{"compound": "NaAg5As2S8", "space_group": "Pm", "method": "HSE06", "remark": "doubtful: it includes the strain energy of another functional's geometry", "energy of mixing ΔE_mix (reference states: Ag3AsS4 and Na3AsS4, both in space group Pmn21) [meV/atom]": -3.768}